Calculated properties

r²SCAN+U predicts that TlZnVF6 [Imma] has an electron mass parallel to the a-axis of 38 m0.

r²SCAN+U gives Fe7Ti5O18 [P1] a b-axis electron effective mass of 20 m0.

DFT (r2SCAN) predicts that CaHf(SO4)3 [R3c] has an in-plane electron effective mass m*ab of 5.5 m0 and a c-axis electron effective mass of 3.5 m0.

r²SCAN+U+rVV10 predicts that V3SBr4Cl3 [Cm] has a c-axis electron effective mass of 6.0 m0 and a b-axis electron effective mass of 24 m0.

DFT (r2SCAN) gives KSn4(PO4)3 [R3c] an in-plane electron effective mass m*ab of 1.9 m0 and a c-axis electron effective mass of 1.4 m0.

DFT (r2SCAN) predicts that NaTlSO4 [P31c] has an in-plane electron effective mass m*ab of 0.82 m0 and a c-axis electron effective mass of 1.0 m0.

DFT (r2SCAN) gives Na5CoH8 [Cmmm] a b-axis electron effective mass of 0.86 m0, a c-axis electron effective mass of 0.88 m0 and an electron mass parallel to the a-axis of 1.0 m0.

r²SCAN+rVV10 gives PaIBr2 [Imm2] an electron mass parallel to the a-axis of 0.67 m0, a c-axis electron effective mass of 3.5 m0 and a b-axis electron effective mass of 30 m0.

r²SCAN+rVV10 predicts that CsLaCdSe3 [Cmcm] has an electron mass parallel to the a-axis of 0.25 m0, a c-axis electron effective mass of 0.29 m0 and a b-axis electron effective mass of 0.45 m0.

DFT (r2SCAN) predicts that Cs2Cu(CO3)2 [Fdd2] has a b-axis electron effective mass of 4.1 m0 and a c-axis electron effective mass of 23 m0.

r²SCAN+rVV10 gives Rb2ZnNp2S6 [C2/m] a b-axis electron effective mass of 4.0 m0 and an electron mass parallel to the a-axis of 12 m0.

r²SCAN+rVV10 gives C20H20Cl2MnN4O2 [P-1] an electron effective mass along a direction 21° from [1−1−1] of 7.8 m0, an electron effective mass along a direction 17° from [111] of 11 m0 and an electron effective mass along a direction 10° from [01−1] of 40 m0.

r²SCAN+rVV10 predicts that Ba3Al2P4 [C2/c] has a c-axis electron effective mass of 0.96 m0, a b-axis electron effective mass of 1.0 m0 and a me* (⊥ bc) of 1.8 m0.

r²SCAN+rVV10 gives PaOSeCl [R3m] an in-plane electron effective mass m*ab of 10 m0 and a c-axis electron effective mass of 49 m0.

DFT (r2SCAN) gives PdSe2 [C2/c] an electron effective mass at 25° from the a axis of 0.10 m0, a b-axis electron effective mass of 0.31 m0 and a me* at 25° from the ab-plane normal of 0.96 m0.

r²SCAN+rVV10 gives Y2OI3 [C2/m] a b-axis electron effective mass of 0.93 m0, an electron effective mass along a direction 2° from [10−1] of 0.95 m0 and a me* at 22° from the ab-plane normal of 2.4 m0.